DFT results

Calculations on the lithium mercury iodide LiHgI$_{3}$ (No. 12) with PBE0-1/3 yield a theoretical band-gap energy of 3.6 eV.